First-principles data

- LuMg2Rh5Bi2 (R-3m): DFT-r2SCAN formation energy from the elements -0.5 eV atom⁻¹